Calculated properties

DFT (r2SCAN) gives Ti9Ta3Pd16 (P4/mmm) an E_form of -0.54 eV/atom.
DFT (r2SCAN) gives Li2CaSiO4 (No. 121) an E_form of -2.91 eV/atom.
DFT (r2SCAN) predicts that Hf8ON2 (C2/m) has an E_form of -1.26 eV/atom.
DFT (r2SCAN) gives Mn11Pt29 (No. 166) an E_form of -0.48 eV/atom.
DFT (PBEsol) predicts that Nb2Ag2Hg7Pb5S4 (No. 156) has an E_form of -0.32 eV/atom.
DFT (r2SCAN) gives Ag6As4O13F (No. 8) an E_form of -0.91 eV/atom.
DFT (r2SCAN) predicts that Ta3Mo2Bi2 (No. 139) has an E_form of -0.05 eV/atom.
r2SCAN+rVV10 gives Na2ZrSnS4 (P2/c) an E_form of -1.40 eV/atom.
DFT (PBEsol) predicts that Sc15VReRu8Pt7 (R3m) has an E_form of -0.81 eV/atom.
r2SCAN+rVV10 gives GaAlSbAs (R3m) an E_form of -0.30 eV/atom.
DFT (r2SCAN) predicts that Ra3MgAu5 (No. 59) has an E_form of -0.70 eV/atom.
r2SCAN+rVV10 predicts that Bi2ZnO4 (Pnma) has an E_form of -1.34 eV/atom.
DFT (r2SCAN) gives K4Ta2Se9 (P2/c) an E_form of -1.06 eV/atom.
DFT (r2SCAN) gives ZnIn2TiO6 (No. 146) an E_form of -2.19 eV/atom.
DFT (r2SCAN) predicts that Mo3GaSi5 (I4mm) has an E_form of -0.38 eV/atom.
DFT (r2SCAN) gives ε-TaN (No. 189) an E_form of -1.36 eV/atom. When TaN (hexagonal) is measured, the formation enthalpy is -252.5 kJ/mol.
DFT (PBEsol) predicts that LiSr2(SO4)2(OH) (No. 1) has an E_form of -2.15 eV/atom.
DFT (r2SCAN) predicts that Ni3Ta7O20 (No. 2) has an E_form of -2.70 eV/atom.
DFT (r2SCAN) gives Ba32Y15AgO48F16 (No. 8) an E_form of -3.40 eV/atom.
DFT (r2SCAN) gives Mg3TeO6 (No. 15) an E_form of -2.29 eV/atom.
DFT (r2SCAN) predicts that Zr10Ru3N6 (No. 139) has an E_form of -1.46 eV/atom.
DFT (r2SCAN) predicts that Zr4Tl2C2N (No. 164) has an E_form of -0.93 eV/atom.
DFT (r2SCAN) predicts that ZrTi15O32 (No. 119) has an E_form of -3.34 eV/atom.
DFT (r2SCAN) predicts that Na4CuCl5 (No. 12) has an E_form of -1.76 eV/atom.